According to rev-vdW-DF2, the band of the umbrella of CH3 bonded to N (6 modes per cell) at the reacting site after the step O-SiMe3* + Sn(NMe2)4 → O-Sn(NMe2)3* + SiMe3(NMe2) (earlier: SiMe3(NMe2) binds at O-H and loses NMe2 as HNMe2) on (101) surface of α-cristobalite SiO2 with 4.9 Q³ silanols/nm² (1.6 nm² cell) (remark: not checked against measurements; the product may have lower forms) has an IR intensity per cell with the field normal to the surface of 3.1 km/mol.
According to r2SCAN+rVV10, the band of the rock of CH3 bonded to C (mixed with the twist of CH2 bonded to C and Zn; wag of CH2 bonded to C and Zn; the 4th highest in wavenumber of 4 such; 2 modes per cell) at the reacting site before the step ZnEt* → Zn* + Et* (earlier: ZnEt2 dissociates at its bond to Et) on bare Ru(0001) (1.0 nm² cell) (remark: not checked against measurements) has an IR intensity per cell with the field normal to the surface of 0.6 km/mol.
According to GGA-PBEsol, the band of the bend of CH bonded to two C and Hf (mixed with the C-C stretch of CH bonded to two C and Hf; the 2nd highest in wavenumber of 5 such; 3 modes per cell) at the reacting site after the step N-H* + Hf(MeCp)2Me(OMe) → N-Hf(MeCp)2(OMe)* + CH4 on β-Si3N4(0001) with surface densities of 6.0 nm⁻² for NH2 and 6.0 nm⁻² for NH (1.5 nm² cell) (remark: not checked against measurements; the product may have lower forms) has an IR intensity per cell with the field normal to the surface of 1.2 km/mol.
According to rev-vdW-DF2, the band of the bend of OH bonded to two Hf (the 2nd highest in wavenumber of 3 such; one mode per cell) at the reacting site after the step N-H* + MoO2Cl2 → N-MoO2Cl* + HCl on aminated monoclinic HfO2(001), with 3.8 bridging NH2 and 3.8 bridging OH per nm² (1.1 nm² cell) (remark: not checked against measurements; the product may have lower forms) has an IR intensity per cell with the field normal to the surface of 0.1 km/mol.
According to r2SCAN+rVV10, the band of the twist of CH2 bonded to C and Ir (mixed with the wag of CH2 bonded to C and Ir; wag of CH2 bonded to two C; one mode per cell) at the reacting site after the step Ru(EtCp)2 → C14H17Ru* + H* (Ru(EtCp)2 dissociates at a C-H bond of an ethyl's CH3) on clean Ir(111) surface (1.0 nm² cell) (remark: not checked against measurements; the product may have lower forms) has an IR intensity per cell with the field normal to the surface of 0.4 km/mol.
At the r2SCAN+rVV10 level, the band of the skeletal bend at CH bonded to two C and Hf (the 2nd highest in wavenumber of 3 such; 2 modes per cell) at the reacting site after the step Si-H* + Hf(MeCp)2Me(OMe) → Si-Hf(MeCp)2(OMe)* + CH4 on hydrogen-terminated silicon (100)-(2×1) with one hydrogen atom at each end of every dimer (1.2 nm² cell) (remark: not checked against measurements; the product may have lower forms) shows an IR intensity per cell with the field normal to the surface of 0.1 km/mol.
At the rev-vdW-DF2 level, the band of the antisymmetric Si-Cl stretch of Cl bonded to Si (2 modes per cell) at the reacting site after the step O-H* + O-Si(SiCl3)Cl2* → (O)2Si(SiCl3)Cl* + HCl (earlier: Si2Cl6 binds at O-H and loses Cl as HCl; SiCl3 = trichlorosilyl) on a-InGaZnO4 surface at a coverage of 6.9 OH/nm² (1.2 nm² cell) (remark: not checked against measurements; one small patch, and a learned potential made the glass; the product may have lower forms) shows an IR intensity per cell with the field normal to the surface of 48 km/mol.